First-principles data

Formula & Space group & System & Theory & Remark & Result \\
\hline
RbAgC2 & P42/mmc & - & DFT-PBEsol & - & atomic volume 26.6 Å³/atom \\
Ti4In & Immm & - & DFT (r2SCAN) & - & atomic volume 18.1 Å³/atom \\
scheelite-type strontium molybdate & I41/a, No. 88 & - & BLYP & - & direction-averaged hole mass mh (harmonic mean) 2.607 mₑ \\
InGaSSe2 & - & freestanding sheet, parallel-stacked bilayer, Se on top of Se & DFT (LDA) & doubtful: the k-mesh, or the interpolation on it, may be too coarse & work function 4.52 eV \\